When the 180° domain wall on (21-30) in wurtzite ZnO (an IDB* with a kink every 2½ cells, whose step moves those kinks, at -2% biaxial strain across the polar axis) is calculated with r2SCAN+rVV10 (remark: not checked against measurements), the domain-wall energy is 239.5 mJ/m², the domain-wall migration barrier per unit area is 117.3 mJ/m², the zero-barrier field for rigid domain-wall motion at 0 K is 21 MV/cm and the polarization change across the domain wall is 188.6 μC cm⁻².
When decohesion at a (0001) layer of nickel atoms substituting for cobalt in cobalt (Co) (space group No. 194) (4.78 Ni atoms/nm² (1 per 4 primitive surface cells), charge-neutral supercell, cleaved between atomic layers 1.98 Å apart, Ni on the relaxed cleavage surface) is calculated with DFT-PBEsol, the q<sub>Bader</sub>(Ni) is -0.16 e, the minimum Ni-Co distance is 2.412 angstrom, the Ni height above the topmost host atom is 0.03 angstrom and the local magnetic moment on Ni is 0.75 μB.
When gaseous BH(OEt) (name: ethoxohydridoboron) is calculated with binary-encounter-Bethe (BEB) theory on Hartree-Fock orbitals with an ωB97M-V threshold (remark: not checked against measurements), the electron-impact total ionization cross section (TICS) at 8 eV is 0.0397 Å², the electron-impact total ionization cross section (TICS) at 10 eV is 0.315 Å², the electron-impact total ionization cross section (TICS) at 12 eV is 0.561 Å², the electron-impact total ionization cross section (TICS) at 15 eV is 1.08 Å², the electron-impact total ionization cross section (TICS) at 20 eV is 2.79 Å² and the electron-impact total ionization cross section (TICS) at 30 eV is 5.67 Å².
When the reactant complex of the gas-phase abstraction Ru(PhEt)(chd) + H → Ru(cyclo[C(CH2CH2)CHCHCHCHCH])(chd) + H2 (doublet; PhEt: ethylbenzene, chd: 1,3-cyclohexadiene) is calculated with r2SCAN-D4//ωB97X-D3(BJ) (remark: not checked against measurements), the relative enthalpy ΔH at 298 K (isolated reactants taken as zero) is 0.5 kJ/mol.
When Cu(hfac)(vtms) adsorbed on Al-terminated θ-CuAl2(001) precovered with 21.9 Cu per nm² (1.83 nm² cell, hfac: hexafluoroacetylacetonate, vtms: vinyltrimethylsilane, SiC5H12) is calculated with RPBE//rev-vdW-DF2 (remark: the same calculation in rev-vdW-DF2 missed its lab check on clean surfaces; the surface itself rearranges; the layer rearranges into a lower form than its reference; it may split as it lands; the layer is metastable; it binds differently on the clean surface), the shift in adsorption energy vs. the clean surface (positive if weaker) is 1.48 eV.
We ran RPBE ΔSCF on r2SCAN+rVV10 geometries on a Ni atom (bonded to 8 C) of intact adsorbed NiCp2 on bare, unpassivated NiSi(010) (space group No. 62, Pnma setting, b shortest) (surface concentration Γ = 0.89 nm⁻²) (remark: its lab check passed, but had no case like this; the thin slab distorts; the surface is metastable, as it has a lower form; partly dissociated, with a bond stretched by over 18%; a charge-transfer final state, so the main line may lie higher; less sure for a transition metal in a compound) and found that its ΔBE(Ni 2p3/2) vs. the substrate peak is -0.45 eV.
We ran transition-state theory on PBEsol with r2SCAN+rVV10's prefactor on a single Cu adatom at a B step (with a triangular microfacet), with Ag in every second site of its edge, of Cu(111) (remark: the same calculation in r2SCAN+rVV10 missed its lab check on barriers; the adatom is metastable, as it's lower once it enters or rearranges the surface; the added element's arrangement is assumed; the prefactor is assumed, and may be tenfold off) and found that its exchange rate per path for step descent at 25 °C is 3.9e+10 s⁻¹ and its exchange rate per path for step descent at 100 °C is 8.6e+10 s⁻¹.
We ran optB88-vdW on rev-vdW-DF2 geometries on an ordered monolayer of the silanetriol C8H20O3Si (O-H* + R-Si(OH)3 → O-Si(OH)2R* + H2O, R = octyl) on hydroxylated α-quartz SiO<sub>2</sub>(0001) (9.7 geminal silanols/nm²) (4.87 molecules/nm², 1 per cell) (remark: not checked against measurements; the silanes aren't cross-linked) and found that its monolayer formation energy per molecule from the uncoated substrate and the vapor (negative values favorable) is -1.35 eV.
When polar orthorhombic (Pca21) Hf0.5Zr0.5O2 with Ce on 6.25% of the cation sites ((001) film at -3% biaxial strain, one quasi-random Hf15Zr15Ce2O64 cell, uniform polarization reversal with the polar and spacer layers swapping roles) is calculated with r2SCAN+rVV10, the mean anion shift relative to the cation sublattice is 0.599 angstrom and the effective charge per anion over the polarisation reversal path is -2.06 e.
We ran DFT-r2SCAN on a Ga atom (neighbours O at 1.80, 1.84, 1.89 and 1.89 Å; nearest metal Zn at 2.65 Å; 3.98 Å from the defect) at an O vacancy holding one H (charge 0; as H on metal; the missing O was bonded to 4 Zn; nearest metals Zn at 1.8 Å, Zn at 1.8 Å, Zn at 2.2 Å, Zn at 2.7 Å and Zn at 3.3 Å) in amorphous GaZnO_x (Ga/Zn = 1/5) (remark: a learned potential made the glass; it may ionize in a larger cell; this form is never the stable one in HSE06) and found that its site-projected s spin magnetisation (PAW sphere) is 0.005 electrons, its atomic p spin population (PAW sphere) is 0.004 electrons and its d spin density integrated over the atom's PAW sphere is 0.000 electrons.
We ran ωB97X-D3(BJ) on vapor-phase NH<sub>3</sub> addition to MoO<sub>2</sub>Br<sub>2</sub> producing MoO(NH<sub>2</sub>)(OH)Br<sub>2</sub> and found that its entropy of reaction at 298 K and 1 bar is -142.3 J/(mol K) and its ΣZPE(products) − ΣZPE(reactants) is 6.2 kJ/mol.
When Co-doped antipolar orthorhombic Pbca HfO<sub>2</sub> with 3.12% Co on the cation sites and 1.56% charge-compensating O vacancies on the O sites (zero stress, one Hf<sub>31</sub>CoO<sub>63</sub> special quasirandom structure (SQS)) is calculated with r2SCAN+rVV10, the volume per cation is 32.87 Å3 and the total spin magnetic moment per cell, from a ferromagnetic starting configuration is 3 μB.
We ran ωB97M-V//ωB97X-D3(BJ) on anion dissociation (CdF<sub>2</sub>⁻ → CdF⁻ + F, gas phase) (remark: not checked against measurements) and found that its reaction energy for dissociation at 0 K is 3.70 eV.
When planar-constrained hexagonal h-GaN with 16.7% of the cations replaced by Sc (zero stress, one Ga<sub>40</sub>Sc<sub>8</sub>N<sub>48</sub> special quasirandom structure (SQS)) is calculated with DFT (LDA) (remark: not checked against measurements), the energy relative to the wurtzite phase is 323.5 meV per formula unit.
When SiGe (space group F-43m) doped with P to 1.5×10²¹ cm⁻³ (6.25% substitution of Si) (ordered alloy, periodic dopants in charge state q = 0, undoped lattice parameters from r2SCAN, w/o SOC) is calculated with LAK on r2SCAN geometries (remark: not checked against measurements), the Fermi level position above the conduction band edge of the undoped host in the rigid-band approximation (RBA) at the same electron count is 0.348 eV and the rigid-band density of states at the Fermi level of the undoped host at the same electron concentration is 7e+21 per eV per cm³.
When Al1 Au1 (space group No. 11) (off-stoichiometric, +0.2 at.% Al, cell angle beta = 92 deg) is calculated with RPBE + transition-state theory with r2SCAN vibrations (remark: the same calculation in r2SCAN missed its lab check on diffusion in compounds; a lower path may exist), the Arrhenius activation energy at 300 °C of the net-transport (not tracer) diffusivity of whole formula units (across (100)) is 1.71 eV, the log10 of the net-transport (not tracer) diffusivity of whole formula units in cm²/s at 100 °C (across (100)) is -22.0, the log10 of the net-transport (not tracer) diffusivity of whole formula units in cm²/s at 300 °C (across (100)) is -14.9 and the log10 of the net-transport (not tracer) diffusivity of whole formula units in cm²/s at 400 °C (across (100)) is -12.7.
When Cu on the Zr site (Cu<sub>Zr</sub>) in monoclinic zirconia (space group No. 14) (charge +1, spin 1, about C1 symmetry, nucleus: Zr with 7 O at 2.04 to 2.36 Å, 2.36 Å from the atom with the most spin) is calculated with DFT-HSE06 (remark: hardly checked against measurements for such a metal; a lower, rearranged state exists; the isotropic part lacks core polarization), the ⁹¹Zr dipolar hyperfine term T (A∥ = a<sub>iso</sub> + 2T) is -0.32 MHz.
We ran DFT-r2SCAN on an In atom (bonded to 5 O; 2.96 Å from the defect) at an O vacancy holding one H (charge -1; as H on metal; the missing O was bonded to 2 Ga and 1 Zn; nearest metals In at 1.8 Å, Zn at 2.1 Å, Ga at 2.7 Å, In at 3.0 Å and Ga at 3.1 Å) in amorphous In-Ga-Zn oxide (In:Ga:Zn = 1:1:2) (remark: not checked against measurements; a learned potential made the glass; it may ionize in a larger cell; metals trap two of the electrons, and in HSE06 such forms are almost never as stable as charge +1; without the cell's charged background, about 0.2 eV higher per unit of positive charge; with the core hole its sign may differ) and found that its initial-state indium 1s core-electron binding energy minus its mean value in the film without defects is -0.64 eV and its defect-induced initial-state shift in the In 1s binding energy of the same atom is -0.12 eV.
When the reaction Al(CH3)3F* → Al(CH3)3* + F* on Rh(111) is calculated with harmonic transition-state theory on RPBE//rev-vdW-DF2 (remark: only an estimate, as no saddle converged), the log10 of the reverse rate constant in s⁻¹ at 300 °C, per site at unit coverages is 11.1.
When Hf(C<sub>5</sub>H<sub>5</sub>)<sub>2</sub>Cl<sub>2</sub>(cr) (molecular solid, P-1, 4 f.u. per primitive cell, assumed isostructural with the zirconium analogue) is calculated with r2SCAN+rVV10//rev-vdW-DF2 (remark: the same calculation in rev-vdW-DF2 missed its lab check on differences between like compounds; melting and decomposition are ignored), the common logarithm of the equilibrium vapor pressure in Pa at 25 °C is -3.5, the common logarithm of the equilibrium vapor pressure in Pa at 100 °C is 0.3, the common logarithm of the equilibrium vapor pressure in Pa at 150 °C is 2.1, the common logarithm of the equilibrium vapor pressure in Pa at 200 °C is 3.5 and the T<sub>sub</sub> at a vapor pressure of 1 Torr is 425 K.
We ran r2SCAN+rVV10//rev-vdW-DF2 on the CHCCHCHC adsorbate on Ni(111) (remark: the same calculation in rev-vdW-DF2 missed its lab check) and found that its ΔE<sub>f</sub> [CH<sub>4</sub>(g)/H<sub>2</sub>(g) reference] is 6.21 eV.
When polar orthorhombic (Pca21) Hf0.5Zr0.5O2 with Sr on 3.12% of the cation sites and compensating vacancies on 1.56% of the O sites ((111) film at -2% biaxial strain, one quasi-random Zr16Hf15SrO63 cell, single domain, axis 1 the long one and 3 along the polarization as counted from fluorite) is calculated with DFT-r2SCAN (remark: not checked against measurements), the elastic constant C<sub>11</sub> is 401 GPa, the elastic constant C<sub>22</sub> is 388 GPa, the elastic constant C<sub>33</sub> is 381 GPa, the elastic constant C<sub>23</sub> is 130 GPa, the elastic constant C<sub>13</sub> is 128 GPa and the elastic constant C<sub>12</sub> is 161 GPa.
When the Ge–vacancy complex (Ge<sub>Si</sub>–V<sub>N</sub>) in beta-silicon nitride (nitrogen site having 3 silicon neighbours, mean distance 1.74 Å, excess of spin-up over spin-down worth 1 μB at charge -2 and 0 μB at charge -3, charge -3 relaxed to a metastable form) is calculated with DFT-r2SCAN (remark: such values missed their lab check), the emission linewidth at 0 K for hole capture by the -3 charge state is 0.54 eV.
When a free-standing (011) slab of polar orthorhombic (Pca21) Hf<sub>0.5</sub>Zr<sub>0.5</sub>O<sub>2</sub> with 8 cation layers ([001] polar axis, Hf and Zr on alternating atomic planes, NH<sub>3</sub> adsorbed on both surfaces at 3 per 37 Å² each) is calculated with LDA on r2SCAN+rVV10 geometries (remark: not checked against measurements; some molecules are loosely bound and turn easily; sensitive to the arrangement of H), the vacuum level on the side the polarization points toward minus that on the opposite side is -0.78 eV.